Calculated properties

crystal  space group  case  theory  remark  result
RbPO3  P-42_1c, #114  temperature: 300  Boltzmann equation in r2SCAN  -  κl,avg at T = 300 K (r²SCAN) 0.55 W/m-K; lowest directional κL at 300 K (r2SCAN, phonon BTE) 0.48 W/m-K; ratio of maximum to minimum directional lattice thermal conductivity at 300 K from the Boltzmann transport equation with the r2SCAN functional 1.22; mean fractional phonon linewidth at T = 300 K from r²SCAN Boltzmann transport calculations 6.90 %; fraction of the phonon thermal conductivity carried by interband tunneling at 300 K (r2SCAN BTE) 51.00 %
FeYLiH6  F-43m, #216  temperature: 300  Boltzmann equation in r2SCAN  -  κl,avg at T = 300 K (r²SCAN) 4.15 W/m-K; lowest directional κL at 300 K (r2SCAN, phonon BTE) 4.15 W/m-K; ratio of maximum to minimum directional lattice thermal conductivity at 300 K from the Boltzmann transport equation with the r2SCAN functional 1.00; average frequency-normalised phonon broadening at 300 K at the r2SCAN level 4.7 %; fraction of the phonon thermal conductivity carried by interband tunneling at 300 K (r2SCAN BTE) 5.00 %
Sc4Y2O9  P6_3cm, #185  temperature: 300  Boltzmann equation in r2SCAN  -  κl,avg at T = 300 K (r²SCAN) 6.8 W/m-K; lowest directional κL at 300 K (r2SCAN, phonon BTE) 6.78 W/m-K; ratio of maximum to minimum directional lattice thermal conductivity at 300 K from the Boltzmann transport equation with the r2SCAN functional 1.00; mean fractional phonon linewidth at T = 300 K from r²SCAN Boltzmann transport calculations 2.11 %; fraction of the phonon thermal conductivity carried by interband tunneling at 300 K (r2SCAN BTE) 11.03 %
SmEr9Bi2Pt2Sn7Ge3O42  P-3m1  temperature: 300  Boltzmann equation in r2SCAN  -  κl,avg at T = 300 K (r²SCAN) 2.37 W/m-K; average frequency-normalised phonon broadening at 300 K at the r2SCAN level 4.1 %; fraction of the phonon thermal conductivity carried by interband tunneling at 300 K (r2SCAN BTE) 28.75 %
ScAsO4  Cmmm, #65  temperature: 300  Boltzmann equation in r2SCAN  -  κl,avg at T = 300 K (r²SCAN) 21.9 W/m-K; lowest directional κL at 300 K (r2SCAN, phonon BTE) 12.42 W/m-K; ratio of maximum to minimum directional lattice thermal conductivity at 300 K from the Boltzmann transport equation with the r2SCAN functional 2.54; mean fractional phonon linewidth at T = 300 K from r²SCAN Boltzmann transport calculations 1.83 %; fraction of the phonon thermal conductivity carried by interband tunneling at 300 K (r2SCAN BTE) 2.01 %
CsZr4O4(AsO4)3  P-42m  temperature: 300  Boltzmann equation in r2SCAN  -  κl,avg at T = 300 K (r²SCAN) 1.52 W/m-K; lowest directional κL at 300 K (r2SCAN, phonon BTE) 1.50 W/m-K; ratio of maximum to minimum directional lattice thermal conductivity at 300 K from the Boltzmann transport equation with the r2SCAN functional 1.03; mean fractional phonon linewidth at T = 300 K from r²SCAN Boltzmann transport calculations 2.06 %; fraction of the phonon thermal conductivity carried by interband tunneling at 300 K (r2SCAN BTE) 11.20 %
Al4GaAs5  R3m, #160  temperature: 300  Boltzmann equation in r2SCAN  -  κl,avg at T = 300 K (r²SCAN) 45.6 W/m-K; lowest directional κL at 300 K (r2SCAN, phonon BTE) 28.64 W/m-K; ratio of maximum to minimum directional lattice thermal conductivity at 300 K from the Boltzmann transport equation with the r2SCAN functional 1.89; mean fractional phonon linewidth at T = 300 K from r²SCAN Boltzmann transport calculations 0.30 %; fraction of the phonon thermal conductivity carried by interband tunneling at 300 K (r2SCAN BTE) 0.00 %
NaBa2CaHf3TaO12  P1  temperature: 300  Boltzmann equation in r2SCAN  -  κl,avg at T = 300 K (r²SCAN) 1.79 W/m-K; lowest directional κL at 300 K (r2SCAN, phonon BTE) 1.65 W/m-K; ratio of maximum to minimum directional lattice thermal conductivity at 300 K from the Boltzmann transport equation with the r2SCAN functional 1.15; average frequency-normalised phonon broadening at 300 K at the r2SCAN level 5.8 %; fraction of the phonon thermal conductivity carried by interband tunneling at 300 K (r2SCAN BTE) 39.82 %
GaCuNi4Ti5Ge4  R3m, #160  temperature: 300  Boltzmann equation in r2SCAN  -  κl,avg at T = 300 K (r²SCAN) 18.7 W/m-K; lowest directional κL at 300 K (r2SCAN, phonon BTE) 16.73 W/m-K; ratio of maximum to minimum directional lattice thermal conductivity at 300 K from the Boltzmann transport equation with the r2SCAN functional 1.17; mean fractional phonon linewidth at T = 300 K from r²SCAN Boltzmann transport calculations 0.34 %; fraction of the phonon thermal conductivity carried by interband tunneling at 300 K (r2SCAN BTE) 1.72 %
Ta3ScS6  R32, #155  temperature: 300  Boltzmann equation in r2SCAN  -  κl,avg at T = 300 K (r²SCAN) 26.5 W/m-K; lowest directional κL at 300 K (r2SCAN, phonon BTE) 11.52 W/m-K; ratio of maximum to minimum directional lattice thermal conductivity at 300 K from the Boltzmann transport equation with the r2SCAN functional 2.94; mean fractional phonon linewidth at T = 300 K from r²SCAN Boltzmann transport calculations 0.40 %; fraction of the phonon thermal conductivity carried by interband tunneling at 300 K (r2SCAN BTE) 0.35 %
CdGe4Si4S  R3m, #160  temperature: 300  Boltzmann equation in r2SCAN  -  κl,avg at T = 300 K (r²SCAN) 17.7 W/m-K; lowest directional κL at 300 K (r2SCAN, phonon BTE) 6.88 W/m-K; ratio of maximum to minimum directional lattice thermal conductivity at 300 K from the Boltzmann transport equation with the r2SCAN functional 3.36; mean fractional phonon linewidth at T = 300 K from r²SCAN Boltzmann transport calculations 0.62 %; fraction of the phonon thermal conductivity carried by interband tunneling at 300 K (r2SCAN BTE) 0.49 %
Cs2Si2O3Se2  P-43m, #215  temperature: 300  Boltzmann equation in r2SCAN  -  κl,avg at T = 300 K (r²SCAN) 0.42 W/m-K; lowest directional κL at 300 K (r2SCAN, phonon BTE) 0.42 W/m-K; ratio of maximum to minimum directional lattice thermal conductivity at 300 K from the Boltzmann transport equation with the r2SCAN functional 1.00; mean fractional phonon linewidth at T = 300 K from r²SCAN Boltzmann transport calculations 4.70 %; fraction of the phonon thermal conductivity carried by interband tunneling at 300 K (r2SCAN BTE) 31.00 %
SnCs2F6  P-3m1, #164  temperature: 300  Boltzmann equation in r2SCAN  -  κl,avg at T = 300 K (r²SCAN) 0.90 W/m-K; lowest directional κL at 300 K (r2SCAN, phonon BTE) 0.68 W/m-K; ratio of maximum to minimum directional lattice thermal conductivity at 300 K from the Boltzmann transport equation with the r2SCAN functional 1.47; mean fractional phonon linewidth at T = 300 K from r²SCAN Boltzmann transport calculations 7.79 %; fraction of the phonon thermal conductivity carried by interband tunneling at 300 K (r2SCAN BTE) 19.11 %
MgK2S2  Ibam, #72  temperature: 300  Boltzmann equation in r2SCAN  -  κl,avg at T = 300 K (r²SCAN) 1.61 W/m-K; lowest directional κL at 300 K (r2SCAN, phonon BTE) 1.16 W/m-K; ratio of maximum to minimum directional lattice thermal conductivity at 300 K from the Boltzmann transport equation with the r2SCAN functional 1.94; mean fractional phonon linewidth at T = 300 K from r²SCAN Boltzmann transport calculations 3.67 %; fraction of the phonon thermal conductivity carried by interband tunneling at 300 K (r2SCAN BTE) 13.23 %
CuLuPbSe2S  Pnma, #62  temperature: 300  Boltzmann equation in r2SCAN  -  κl,avg at T = 300 K (r²SCAN) 0.57 W/m-K; mean fractional phonon linewidth at T = 300 K from r²SCAN Boltzmann transport calculations 6.72 %; fraction of the phonon thermal conductivity carried by interband tunneling at 300 K (r2SCAN BTE) 28.49 %
cristobalite-type BAsO4  I-4  temperature: 300  Boltzmann equation in r2SCAN  -  κl,avg at T = 300 K (r²SCAN) 42.2 W/m-K; lowest directional κL at 300 K (r2SCAN, phonon BTE) 37.25 W/m-K; ratio of maximum to minimum directional lattice thermal conductivity at 300 K from the Boltzmann transport equation with the r2SCAN functional 1.20; mean fractional phonon linewidth at T = 300 K from r²SCAN Boltzmann transport calculations 0.69 %; fraction of the phonon thermal conductivity carried by interband tunneling at 300 K (r2SCAN BTE) 0.23 %
Al2BeS4  Fd-3m, #227  temperature: 300  Boltzmann equation in r2SCAN  -  κl,avg at T = 300 K (r²SCAN) 14.3 W/m-K; lowest directional κL at 300 K (r2SCAN, phonon BTE) 14.25 W/m-K; ratio of maximum to minimum directional lattice thermal conductivity at 300 K from the Boltzmann transport equation with the r2SCAN functional 1.00; mean fractional phonon linewidth at T = 300 K from r²SCAN Boltzmann transport calculations 0.91 %; fraction of the phonon thermal conductivity carried by interband tunneling at 300 K (r2SCAN BTE) 3.79 %
HgCdTe2  I-42d  temperature: 300  Boltzmann equation in r2SCAN  -  κl,avg at T = 300 K (r²SCAN) 0.86 W/m-K; lowest directional κL at 300 K (r2SCAN, phonon BTE) 0.83 W/m-K; ratio of maximum to minimum directional lattice thermal conductivity at 300 K from the Boltzmann transport equation with the r2SCAN functional 1.10; mean fractional phonon linewidth at T = 300 K from r²SCAN Boltzmann transport calculations 6.04 %; fraction of the phonon thermal conductivity carried by interband tunneling at 300 K (r2SCAN BTE) 10.73 %
AlZn2CuS4  I-4, #82  temperature: 300  Boltzmann equation in r2SCAN  -  κl,avg at T = 300 K (r²SCAN) 12.1 W/m-K; lowest directional κL at 300 K (r2SCAN, phonon BTE) 11.95 W/m-K; ratio of maximum to minimum directional lattice thermal conductivity at 300 K from the Boltzmann transport equation with the r2SCAN functional 1.03; mean fractional phonon linewidth at T = 300 K from r²SCAN Boltzmann transport calculations 2.09 %; fraction of the phonon thermal conductivity carried by interband tunneling at 300 K (r2SCAN BTE) 1.00 %
SrMg2P2  P-3m1  temperature: 300  Boltzmann equation in r2SCAN  -  κl,avg at T = 300 K (r²SCAN) 7.5 W/m-K; lowest directional κL at 300 K (r2SCAN, phonon BTE) 6.36 W/m-K; ratio of maximum to minimum directional lattice thermal conductivity at 300 K from the Boltzmann transport equation with the r2SCAN functional 1.27; mean fractional phonon linewidth at T = 300 K from r²SCAN Boltzmann transport calculations 1.10 %; fraction of the phonon thermal conductivity carried by interband tunneling at 300 K (r2SCAN BTE) 1.03 %
MnZn2S3  Imm2, #44  temperature: 300  Boltzmann equation in r2SCAN  without scattering by spins  κl,avg at T = 300 K (r²SCAN) 24.4 W/m-K; lowest directional κL at 300 K (r2SCAN, phonon BTE) 23.09 W/m-K; ratio of maximum to minimum directional lattice thermal conductivity at 300 K from the Boltzmann transport equation with the r2SCAN functional 1.09
Be2GeSiP4  Pc  temperature: 300  Boltzmann equation in r2SCAN  -  κl,avg at T = 300 K (r²SCAN) 62.9 W/m-K; lowest directional κL at 300 K (r2SCAN, phonon BTE) 59.36 W/m-K; ratio of maximum to minimum directional lattice thermal conductivity at 300 K from the Boltzmann transport equation with the r2SCAN functional 1.11; mean fractional phonon linewidth at T = 300 K from r²SCAN Boltzmann transport calculations 0.24 %
Be2B2O5  Pna2_1, #33  temperature: 300  Boltzmann equation in r2SCAN  -  κl,avg at T = 300 K (r²SCAN) 81.0 W/m-K; lowest directional κL at 300 K (r2SCAN, phonon BTE) 62.41 W/m-K; ratio of maximum to minimum directional lattice thermal conductivity at 300 K from the Boltzmann transport equation with the r2SCAN functional 1.59; mean fractional phonon linewidth at T = 300 K from r²SCAN Boltzmann transport calculations 0.26 %; fraction of the phonon thermal conductivity carried by interband tunneling at 300 K (r2SCAN BTE) 0.88 %
Hf4O5N2  I4cm, #108  temperature: 300  Boltzmann equation in r2SCAN  -  κl,avg at T = 300 K (r²SCAN) 6.81 W/m-K; lowest directional κL at 300 K (r2SCAN, phonon BTE) 6.72 W/m-K; ratio of maximum to minimum directional lattice thermal conductivity at 300 K from the Boltzmann transport equation with the r2SCAN functional 1.04; average frequency-normalised phonon broadening at 300 K at the r2SCAN level 2.5 %; fraction of the phonon thermal conductivity carried by interband tunneling at 300 K (r2SCAN BTE) 13.30 %